Computed values

crystal; space group; functional; result
orthorhombic AlNb₃C; Cmcm, no. 63; DFT (r2SCAN); resistivity times mean free path along worst axis 45.9 ×10⁻¹⁶ Ω m²
Y2Fe3Ir; P63/mmc; DFT (r2SCAN); "unscreened plasma energy of free electrons 2.42 eV; least unscreened plasma energy over polarisations 2.07 eV; lowest plasmon 15.01 eV; plasmonic quality −ε1/ε2 at 633 nm 0.18; sunlight absorbed by an opaque piece 42 %; daylight through a 10 nm film 26 %"
tetragonal PdRh₄Mo₅; P4/mmm, no. 123; DFT (r2SCAN); "elastic constant (C11) 560 GPa; elastic constant (C12) 78.6 GPa; elastic constant (C13) 199 GPa; elastic constant (C33) 442 GPa; elastic constant (C44) 179 GPa; elastic constant (C66) 72.0 GPa"
monoclinic Zn₂Pt₄Zr₃; C2/m, no. 12; DFT (r2SCAN); "colour CIELAB (L*) 75; colour CIELAB (a*) 2; colour CIELAB (b*) 6; colour CIELAB (C*) 6"
rhombohedral Mo₅Ta₂; R3̄m, no. 166; DFT (r2SCAN); formation energy -0.2 eV per atom
C14 Mg₂Lu; -; DFT (r2SCAN); "mean Bader basin volume (Lu) 25.5 Å³; mean Bader basin volume (Mg) 18.0 Å³"
La2MgHfO6; P21/c; DFT (r2SCAN); "elastic constant (C44) 99.0 GPa; elastic constant (C55) 87.4 GPa; elastic constant (C66) 73.7 GPa; elastic constant (C15) 2.6 GPa; elastic constant (C25) 1.7 GPa; elastic constant (C35) -6.1 GPa"
cubic MoO₂; Fm3̄m, no. 225; r2SCAN+U shifted to the HSE06 gap; "onset of direct absorption at 10 per μm 3.78 eV; direct absorption at 589 nm 0.00 per μm; efficiency of an ideal solar cell 0.5 μm thick by direct absorption 0.6 %"
monoclinic BeSb₂; C2/c, no. 15; r2SCAN+rVV10; "gap slope with pressure -21.4 meV/GPa; computed gap slope with log volume 1.23 eV; computed least direct gap slope with log volume 0.53 eV; hydrostatic bulk modulus 57.3 GPa"
monoclinic CeRbS₂Cl; P2₁/m, no. 11; r2SCAN+rVV10; distance to the next valence band 0.09 eV
orthorhombic SrGdO₄B; Pnma, no. 62; DFT (r2SCAN); "hole mass (along c) 1.9 m_e; hole mass (along a) 5.5 m_e; hole mass (along b) 15 m_e"
NaLiUI6; P-31c; r2SCAN+U; "mean Bader charge (Na) 0.88 e; mean Bader charge (Li) 0.91 e; mean Bader charge (U) 2.05 e; mean Bader charge (I) -0.64 e"
tetragonal ZnPt₄La₂As₃; P4̄m2, no. 115; DFT (r2SCAN); volume 20 Å³ per atom
rhombohedral MnTi₂P₃O₁₂; R3̄c, no. 167; r2SCAN+U; "electrons per atom (filled shells, O 2p) 5.0; band centre from the valence band top (filled shells, O 2p) -5.68 eV"
Ga7S10; R32; DFT (r2SCAN); "hole mass (in the ab plane) 37 m_e; hole mass (along c) 2.8 m_e"
tetragonal Zn₂PbSrF₈; I4̄, no. 82; DFT (r2SCAN); "field gradient Vzz (Sr) -1.53 ×10²¹ V/m²; field gradient's asymmetry (Sr) 0.00; quadrupole coupling size (Sr) 11.3 MHz; highest NQR line (Sr) 1.88 MHz; field gradient Vzz (Pb) -2.35 ×10²¹ V/m²; field gradient's asymmetry (Pb) 0.00"